Task: estimate the ωB97M-V/C-PCM//B3LYP-D4 result for H3PO4-mediated W–O bond scission in the WO3 model cluster WO2(OH)-OWO2OH in water (3 further explicit waters, etchant at 1 mol/L, a path on which the metal first binds the new group) (remark: this method missed its lab check; no saddle was found, so a constrained structure stands in for it; in ωB97M-V/SMD it lies below a neighboring minimum, so is no barrier from that side; includes the metal's uptake of water; the metal may hold too few waters; forms with a further bridge, which can be much lower, were left out).
Answer: G(TS3, W-O breaking) − ΣG(isolated reactants) at 25 °C -9.9 kJ mol⁻¹

Task: estimate the PBE0-D3(BJ)/SMD//B3LYP-D4 result for the aqueous cleavage of the Si-O bond of Si(OH)F2-OSiH3 (a cluster model of SiO2) by acid hydrolysis with H3O⁺ (3 further explicit waters, etchant at 1 mol/L, associative path) (remark: this method missed its lab check; in ωB97M-V/SMD it lies below a neighboring minimum, so is no barrier from that side; probably too high, as the hydronium must stay beside the bond).
Answer: ΔG(TS3, H transfer) vs. separated reactants at 25 °C 69.4 kJ mol⁻¹

Task: estimate the PBE0-D3(BJ)/SMD//B3LYP-D4 result for the aqueous cleavage of the In-O bond of In(OH)2(H2O)-OSn(OH)3 (a cluster model of an oxide of In, Ga, Zn or Sn, such as IGZO or ITO) by HF2⁻ (3 further explicit waters, etchant at 1 mol/L, a path on which the metal first binds the new group) (remark: this method missed its lab check; in ωB97M-V/SMD it lies below a neighboring minimum, so is no barrier from that side; includes the metal's uptake of water; the metal may hold too few waters; forms with a further bridge, which can be much lower, were left out).
Answer: G(TS3, In-O breaking) − ΣG(isolated reactants) at 25 °C -61.8 kJ mol⁻¹

Task: estimate the ωB97M-V/SMD//B3LYP-D4 result for the F⁻-assisted reaction Ge(SiH3)(OH)2-SiH3 + H2O (aq, Ge-Si cleavage, SiGe cluster model) (3 further explicit waters, etchant at 1 mol/L, associative path) (remark: this method missed its lab check; in ωB97M-V/SMD it lies below a neighboring minimum, so is no barrier from that side).
Answer: Gibbs free energy of TS3 (2 H transfers) relative to the separated reactants at 25 °C 125.1 kJ mol⁻¹

Task: estimate the ωB97M-V/C-PCM//B3LYP-D4 result for the aqueous cleavage of the Si-O bond of Si(OH)3-OSi(OH)3 (a cluster model of SiO2) by acid hydrolysis with H3O⁺ (4 further explicit waters, etchant at 1 mol/L, associative path) (remark: this method missed its lab check; in ωB97M-V/SMD it lies below a neighboring minimum, so is no barrier from that side; a structure keeps a stray imaginary mode; probably too high, as the hydronium must stay beside the bond).
Answer: ΔG(TS3, H transfer) vs. separated reactants at 25 °C 72.2 kJ mol⁻¹

Q: What does ωB97M-V/SMD//B3LYP-D4 give for the aqueous cleavage of the Si-N bond of Si(NH2)F2-NHSiH3 (a cluster model of silicon nitride) by H3PO4 (3 further explicit waters, etchant at 1 mol/L, associative path) (remark: this method missed its lab check; in ωB97M-V/SMD it lies below a neighboring minimum, so is no barrier from that side)?
A: The ΔG(TS3, H transfer) vs. separated reactants at 25 °C is -18.4 kJ mol⁻¹ and the Gibbs free energy change at 25 °C from the separated reactants to transition state 4 (in which 2 H transfers occur) is -52.0 kJ mol⁻¹.

Q: What does ωB97M-V/SMD//B3LYP-D4 give for the aqueous cleavage of the Si-Si bond of Si(AsH2)(SiH3)(OH)-SiH3 (a cluster model of silicon with arsenic) by HF2⁻ (3 further explicit waters, etchant at 1 mol/L, associative path) (remark: this method missed its lab check; in ωB97M-V/SMD it lies below a neighboring minimum, so is no barrier from that side)?
A: The Gibbs free energy of TS3 (3 H transfers) relative to the separated reactants at 25 °C is 55.2 kJ mol⁻¹.

Q: What does ωB97M-V/SMD//B3LYP-D4 give for the Si(NHSiH3)F2-NHSiH3 + HF reaction in water (Si–N bond breaking, silicon nitride cluster model) (3 further explicit waters, etchant at 1 mol/L, associative path) (remark: this method missed its lab check; no saddle was found, so a constrained structure stands in for it)?
A: The G(TS3, Si-N breaking) − ΣG(isolated reactants) at 25 °C is 0.5 kJ mol⁻¹.

Task: estimate the ωB97M-V/SMD//B3LYP-D4 result for the Ge-Ge bond-breaking step in germanium etching by aqueous F⁻ (cluster model GeH2(OH)-GeH3) (3 further explicit waters, etchant at 1 mol/L, associative path) (remark: this method missed its lab check; no saddle was found, so a constrained structure stands in for it; in ωB97M-V/SMD it lies below a neighboring minimum, so is no barrier from that side).
Answer: free energy of the Ge–O bond-forming transition state TS3 relative to the isolated reactants at 25 °C 109.3 kJ mol⁻¹

Task: estimate the PBE0-D3(BJ)/SMD//B3LYP-D4 result for Si-Ge bond breaking by HF(aq) plus H3O⁺(aq) in SiGe modeled as a Si(GeH3)(OH)2-GeH3 cluster (3 further explicit waters, etchant at 1 mol/L, its parts already together, associative path) (remark: this method missed its lab check; in ωB97M-V/SMD it lies below a neighboring minimum, so is no barrier from that side).
Answer: Gibbs free energy of TS3 (2 H transfers) relative to the separated reactants at 25 °C 58.3 kJ mol⁻¹

Task: estimate the ωB97M-V/C-PCM//B3LYP-D4 result for hydrolysis of the Ge–O bond in the GeO2 cluster model Ge(OH)F2-OGe(OH)3 by H2O in aqueous solution (3 further explicit waters, in pure water, associative path) (remark: this method missed its lab check; in ωB97M-V/SMD it lies below a neighboring minimum, so is no barrier from that side).
Answer: ΔG(TS3, H transfer) vs. separated reactants at 25 °C 2.7 kJ mol⁻¹ and G(TS4) − G(separated reactants) for H transfer at 25 °C 9.0 kJ mol⁻¹

Q: What does DLPNO-CCSD(T)/CBS//B3LYP-D4 plus ωB97M-V/SMD solvation give for Ge–Si bond cleavage in GeHF2-SiH3 (a cluster model of SiGe) by OH⁻ in aqueous solution (3 further explicit waters, etchant at 1 mol/L, associative path) (remark: this method missed its lab check; in ωB97M-V/SMD it lies below a neighboring minimum, so is no barrier from that side)?
A: The ΔG(TS3, H transfer) vs. separated reactants at 25 °C is 80.5 kJ mol⁻¹.